Calculated properties

ordered In0.375Ga0.625P0.625As0.375 (Pmm2), neutral arsenic monovacancy (next to 4 In), 32-atom cell | r2SCAN meta-GGA | calculated largest gap near EF 0.248 eV | calculated gap between the highest occupied and lowest unoccupied levels 0.000 eV
V9Mo (C2/m) | r2SCAN meta-GGA | unit-cell parameter a 12.38 Å | cell parameter along the b axis 4.263 Å | c lattice constant 5.169 Å | volumetric mass density 6.812 g/cc | average nearest-neighbour interatomic distance 2.549 Å | β angle of the conventional unit cell 97.74 degrees
Ge10Sn3SiC2 (Cm) | PET-MAD-S 1.6 (machine-learned potential) | polycrystalline P-wave velocity 4.911 km/s | shear sound speed (polycrystalline) 2.791 km/s | Debye temperature from elastic constants 332.6 K
In2AlP3 (0 1 0) surface (Cm), 18.3 Å film | DFT (PBEsol) | specific surface energy 0.82 J m⁻²